Calculated properties

| compound | system | functional | remark | migration barrier in the easiest direction minus the bulk's [eV] |
|---|---|---|---|---|
| diffusion of the Al interstitial or interstitialcy along the Σ7 (321)[-111] symmetric tilt grain boundary in diamond-cubic Si | defect charge +1 | HSE06 | not checked against measurements; no finite-size charge correction; not relaxed in its magnetic state | -0.36 |